VMoPd₄ intermetallic (#47) was studied in r2SCAN, where its density of electronic states at εF equals 0.64 per eV per atom. the lanthanum magnesium palladium phosphide La₂MgPd₄P₃ (#115) was studied in r2SCAN, where its density of electronic states at εF equals 0.46 per eV per atom. Within r2SCAN, Sr2MgRh2 (P4/mbm) is found to have a density of electronic states at εF of 0.30 per eV per atom. SrPdAl₁₁ intermetallic (#12) was studied in r2SCAN, where its density of electronic states at εF equals 0.34 per eV per atom. Hf3Sn (Pm-3m) was studied in r2SCAN, where its density of electronic states at εF equals 0.63 per eV per atom. Mn2Pd3Au4 (C2/m) was studied in r2SCAN, where its density of electronic states at εF equals 0.28 per eV per atom. Within r2SCAN, the lanthanum nickel phosphide LaNi₈P₂ (#12) is found to have a density of electronic states at εF of 0.59 per eV per atom. Within r2SCAN, Sr₂NiSn₂ intermetallic (#12) is found to have a density of electronic states at εF of 0.63 per eV per atom.